Relaxed structures from a DFT study of the gas-phase oxidative addition Rh(acac) + Cl2 → Rh(acac)Cl2; acac: acetylacetonate

They can include metastable forms and fragments. Learned potentials proposed many of the starting structures.

A free molecule (5 C, 2 Cl, 7 H, 2 O and 1 Rh atoms, triplet), relaxed in ωB97X-D3(BJ):
17
pbc="F F F"
Rh 1.963 0.456 1.387
C -1.675 2.132 -0.121
H -1.213 3.032 -0.553
H -2.107 2.422 0.849
H -2.468 1.766 -0.785
C -0.603 1.102 0.113
O 0.341 1.495 0.884
C -0.693 -0.161 -0.489
H -1.568 -0.364 -1.107
C 0.258 -1.182 -0.355
C 0.046 -2.51 -1.03
H 0.891 -2.704 -1.708
H -0.896 -2.548 -1.592
H 0.055 -3.301 -0.265
O 1.35 -1.103 0.31
Cl 3.321 -0.856 2.528
Cl 2.999 2.325 1.936

A free molecule (5 C, 2 Cl, 7 H, 2 O and 1 Rh atoms, singlet), relaxed in ωB97X-D3(BJ):
17
pbc="F F F"
Rh 2.298 -0.786 0.427
C -0.778 -0.714 -2.375
H -1.802 -0.318 -2.382
H -0.792 -1.788 -2.612
H -0.181 -0.212 -3.151
C -0.107 -0.507 -1.044
O 1.057 -1.069 -0.994
C -0.739 0.203 -0.03
H -1.72 0.621 -0.249
C -0.237 0.358 1.282
C -1.059 1.065 2.325
H -1.041 0.488 3.26
H -2.095 1.227 2.001
H -0.588 2.04 2.528
O 0.89 -0.07 1.673
Cl 4.032 -1.808 -0.556
Cl 2.862 1.272 -0.102

The reactants' complex (5 C, 2 Cl, 7 H, 2 O and 1 Rh atoms, triplet), relaxed in ωB97X-D3(BJ):
17
pbc="F F F"
Rh 1.41 0.327 2.05
C 0.841 0.428 -2.321
H -0.032 0.2 -2.948
H 1.159 1.467 -2.497
H 1.68 -0.223 -2.612
C 0.569 0.243 -0.842
O 1.546 0.511 -0.084
C -0.717 -0.203 -0.448
H -1.43 -0.38 -1.253
C -1.185 -0.444 0.855
C -2.609 -0.923 1.04
H -3.144 -0.213 1.688
H -3.147 -1.028 0.089
H -2.595 -1.893 1.56
O -0.536 -0.306 1.944
Cl 4.679 1.457 1.091
Cl 3.513 0.981 2.69
